DFT results

Crystal, Space group, Method, "d33,max [pC/N]", Maximum longitudinal piezoelectric constant e33 [C/m²], "Largest thin-film transverse piezoelectric coefficient e31,f [C/m²]", Hydrostatic piezoelectric coefficient dh [pC/N], Maximum shear-mode piezoelectric charge coefficient [pC/N]
Ba₃NbO₆, P1, r2SCAN, 13.9, 1.04, 0.85, 4.5, 37.2